DFT results

crystal  theory  E_surf [J m⁻²]  average surface stress σs [N/m]  margin to a phase boundary [eV]  ΔE (segregation) [eV]
Ge incorporated in Si(001) at ε = +1% under Br exposure with Δμ(Br) = −0.3 eV  Ours   (LDA)  0.527  0.294  0.83  -0.0438